First-principles data

Compound	Symmetry	System	Method	Remark	Mean electron effective mass [m_e]	experiment
21H-SiC	P3m1, No. 156	+1% biaxial strain in the (0001) plane	GFN1-xTB (tight binding)	-	0.70	unstrained SiC (6H, P63mc): electron mass 0.69 m_e
ordered Mo0.75W0.25Te2	Imm2, No. 44	+1.5% biaxial strain in the (010) plane, other dimensions held	rev-vdW-DF2	doubtful	0.53	-
Hf3Br2Cl4	P3m1, No. 156	-1.5% biaxial strain in the (0001) plane	r²SCAN+D3(BJ)	-	0.55	-
BiLuC3N6	R3, No. 146	+1% biaxial strain in the (0001) plane	HLE16	-	1.26	-
Rb2Hg3Pb2S8	P-1	-	PBEsol	-	0.47	-
Cd3BeSeTe3	Amm2, No. 38	-	HSE06	-	0.13	-
LaBaSe2F	P4/nmm, No. 129	-	r2SCAN	-	0.46	-
rubidium potassium cadmium phosphide (Rb2K2CdP2)	R-3m, No. 166	-	BEEF-vdW	-	0.26	-
La2S2HF	P-6m2, No. 187	-	TASK	-	0.52	-
La2CdZnSb2O2	P-4m2	-	HSE06	-	0.20	-
magnesium cadmium zinc selenide (Mg3CdZn2Se6)	Cm, No. 8	on the lattice of Mg3CdZn2S6	r2SCAN	-	0.19	-
ordered AgAlS1.5Te0.5	C2, No. 5	+1.6% uniaxial strain along [001]	PBEsol	-	0.19	-
B2AsSb	R3m, No. 160	on the lattice of B2PSb	PBEsol	-	0.30	-
C10H10Au2Cl2N2Se2	P-1	-	HSE06+D3	doubtful	4.52	-
CdLi2STe	P3m1, No. 156	+1.5% biaxial strain in the (0001) plane	PBEsol	-	0.16	-
ordered BeSe0.5S0.5	P-4m2, No. 115	-	PBEsol	-	0.33	-
GeH3Cl	Cmc21	-	MGGAC	-	0.63	-
CsRhSe2	R-3m	-	LDA	-	0.28	-
C6H8N2O2Te	P21/c, No. 14	-	HSE06+D3(BJ)	-	1.37	-
C4H6Cl10Ge4	P-1, No. 2	-	MS0	-	1.96	-
Li2MgCdBi2	P-4m2	-	r2SCAN	doubtful: the gap is so narrow that the bands may be inverted	0.02	-
cadmium titanium tungsten oxide (CdTiWO6)	P-31c, No. 163	-	r2SCAN	-	1.49	-
BSe	R-3m, No. 166	-	PBEsol+D3	-	0.34	-
ordered RbAuSe0.5S2.5	C2, No. 5	-	r2SCAN	-	0.64	-